Computed values

Crystal & Symmetry & Theory & Computed VBM–CBM gap [eV] \\
\hline
CdHg$_{3}$S$_{5}$Zn & R3m, no. 160 & LDA & 0.00 \\
PPdY & F-43m, no. 216 & evGW0@r²SCAN & 0.97 \\